DFT results

According to r2SCAN meta-GGA, the CuInO3 (11-20) surface in R3m, #160 (10.2 Å film) (remark: doubtful: the cells may differ in a second way, such as a distortion that only some of them made, so their differences needn't come from the stated change) has a VBM depth below vacuum of 6.09 eV.
At the DFT (PBEsol) level, an atomically thin sheet of cadmium iodide shows a VBM depth below vacuum of 6.28 eV.
According to DFT (PBEsol), the LuMoO4Cl (010) surface in P-1, #2 (11.9 Å film) has a VBM depth below vacuum of 8.03 eV.
According to DFT (PBEsol), the ordered Mg0.25Cd0.75S0.75Se0.25 (010) surface in Cm, #8 (6.2 Å film) has a VBM depth below vacuum of 5.92 eV.
According to r2SCAN meta-GGA, the (010) surface of CuGaSTe in Cc (4.0 Å film) has a VBM depth below vacuum of 5.57 eV.
According to HISS+SOC, the (101) surface of PtTe in P42/mmc (13.6 Å film) has a VBM depth below vacuum of 5.38 eV.
At the r2SCAN meta-GGA level, the osmium ditelluride (010) surface in Pnnm, #58 (12.8 Å film) shows a VBM depth below vacuum of 4.85 eV.
At the MS0 level, the (100) surface of BeCd2SeTe2 in I-4m2 (6.4 Å film) shows a VBM depth below vacuum of 5.22 eV.
At the r2SCAN meta-GGA level, the (010) surface of Ca5MgS6 in C2/m (17.7 Å film) shows a VBM depth below vacuum of 4.54 eV.
At the HISS level, the (010) surface of CdHgSe2 in Cm (4.3 Å film) shows a VBM depth below vacuum of 6.30 eV.
At the r2SCAN meta-GGA level, the aluminum vanadate (110) surface in Cmcm, #63 (13.6 Å film) shows a VBM depth below vacuum of 8.05 eV.
According to DFT (PBEsol), a (110) slab of CdSiSb2 (about 9 Å thick (on the ordered crystal's own axes)) has a VBM depth below vacuum of 4.67 eV.
At the HSE06 hybrid DFT level, the α-tin (311) surface in Fd-3m, #227 (7.9 Å film, hydrogen-capped) shows a VBM depth below vacuum of 5.22 eV.
According to BEEF-vdW, the YSc2N3 (100) surface in Pmmn, #59 (6.5 Å film) has a VBM depth below vacuum of 3.43 eV.
According to HISS+SOC, the (110) surface of BaSn2O3 in C2/c (15.0 Å film) has a VBM depth below vacuum of 4.87 eV.
According to HSE06 hybrid DFT, the chalcopyrite ZnSiSb2 (110) surface (10.7 Å film) has a VBM depth below vacuum of 5.03 eV.